Calculated properties

β-Si3N4, Mg atom occupying a Si lattice site complexed with a H interstitial defect, charge 0, spin 1/2, about Cs symmetry, nucleus: N with 2 Si at 1.73 to 1.74 Å and 1 Mg at 1.94 Å, with the most spin by PBEsol on HSE06 geometries => isotropic part of the nitrogen-14 hyperfine tensor 12.6 MHz, axial part b of the ¹⁴N hyperfine interaction (A∥ = a_iso + 2b) 24.9 MHz, ¹⁴N nuclear quadrupole coupling constant 3.14 MHz, spin-up minus spin-down electron count in the atom's Voronoi cell 0.513 electrons
hexagonal GaN, B atom occupying a Ga lattice site complexed with interstitial N, charge 0, spin 1/2, about Cs symmetry, nucleus: N with 1 N at 1.35 Å, 1 B at 1.50 Å and 1 Ga at 2.17 Å, part of the defect and with the most spin by r²SCAN on HSE06 geometries (remark: in a test radical the isotropic part was over 25% off the all-electron value) => isotropic part of the nitrogen-14 hyperfine tensor 44.5 MHz, axial part b of the ¹⁴N hyperfine interaction (A∥ = a_iso + 2b) 33.3 MHz